With GGA-PBEsol, we obtain for CdO (Fm-3m) a lattice constant a of 4.703 Å, a density of 8.201 g/cm³, a mean distance to the nearest neighbour of 2.351 Å and a shortest distance between two atoms of 2.351 Å. When it is measured, a = 4.689 Å (cubic, 300 K) and the density is 8.2386 g/cm³ (rock salt, 300 K, X-ray density).
Calculations on the (100) surface of FeW2B2 (Immm) (11.1 Å film) with GGA-PBE (remark: doubtful) yield a mean distance to the nearest neighbour of 2.070 Å, a distance between the film's outermost nuclei of 9.536 Å and a shortest distance between two atoms of 1.750 Å.
Calculations on the (100) surface of MnP-type PdSi (Pnma) (5.5 Å film) with GGA-PBEsol (remark: doubtful) yield a density of states within about 0.2 eV of the Fermi level of 0.431 states/eV per atom.
With SevenNet-0 (machine-learned potential), we obtain for the (0001) surface of HfCu2P2 (P-3m1) (12.2 Å film) a surface energy of 0.52 J/m2.
With GGA-PBEsol, we obtain for Al-site Pb in ordered ScGa0.5Al0.5O3 (R3) (1 in 4) a substitution energy of 7.16 eV.
With GGA-PBE, we obtain for ScGaAlN3 (P3m1) an energy of formation of -1.10 eV/atom.
With GGA-PBE, we obtain for the (001) surface of PbMg (C2/m) (10.7 Å film) a density of states within about 0.2 eV of the Fermi level of 0.506 states/eV per atom.
Calculations on a neutral Cd-on-Sn antisite (site 1 of 2) in Sn3Cd3Cu2O8 (C2) (32-atom cell) with r²SCAN yield a mean outward shift of the defect site's first shell of neighbours of 0.134 Å and a largest shift of a host atom of 0.488 Å.